With HSE06, we obtain for Mn_{Ga}–Be_{i} in wurtzite GaN (space group #186) (charge +2, spin 2, about Cs symmetry, nucleus: Mn with 4 N at 1.93 to 2.21 Å, part of the defect and with the most spin) (remark: transition-metal guests' couplings missed their lab check; the orbital term is left out, and may be large) a ⁵⁵Mn isotropic hyperfine coupling constant of -81.3 MHz and an A_aniso(⁵⁵Mn) (A∥ = A_iso + 2A_aniso) of -22.1 MHz.